Computed values

At the r2SCAN meta-GGA level, SrPu2O8 (C2/m) shows a net moment of 0.00 μB per atom.